Calculated properties

We ran r2SCAN on r2SCAN+rVV10 geometries on a free-standing (011) film of 12 cation layers cut from polar orthorhombic (Pca21) ZrO2 (polar axis c, with 3 H2O taken up on each face and 1 × (H⁺ taken off on the positive face and H⁺ added on the negative face) per 38 Å² cell) (remark: not checked against measurements; the bare film is only metastable) and found that its ΔE_ads per cell for H₂O on the clean film (negative for exothermic adsorption) is -9.777 eV. When Ge on C's site next to a vacancy of C in C (space group Fd-3m) (charge -1, spin 1/2, about C2h symmetry, nucleus: C with 4 C at 1.53 to 1.56 Å, 1.53 Å from the atom with the most spin, mean of 4 alike) is calculated with r2SCAN on HSE06 geometries, the N↑ − N↓ in the atom's Voronoi cell is -0.002 electrons. We ran LDA on a rutile cell of 16 TiO₂ formula units with 1 Ti replaced with Y and 1 Li inserted interstitially (lowest arrangement found, stress-free, space group P1, the ideal rutile cell's axes a ≤ b) (remark: not checked against measurements; the rutile cell can't hold a distortion that may lower it; undoped rutile TiO2 comes out much too soft; includes local shifts around the defects) and found that its average polar displacement of Ti along a is 0.004 angstrom, its mean Ti polar displacement ⟨ub⟩ is 0.005 angstrom, its average polar displacement of Ti along c is 0.006 angstrom and its ionic polarisation (point-charge model, formal valences) is 3.5 μC/cm2. When interstitial O at the As core of the Frank partial of vacancy type in gallium(III) arsenide (GaAs) (space group No. 216) (Burgers vector 1/3⟨111⟩, line along ⟨110⟩, fault plane (111), lowest core structure found, one defect per 16.0 Å of line) is calculated with r2SCAN, the d_min(O–X) in bulk, X = any neighboring atom, charge state 0 is 1.75 angstrom, the Löwdin partial charge of O in the bulk for the 0 charge state is -0.73 e and the V_rel in bulk (charge state 0) is 13.2 Å3.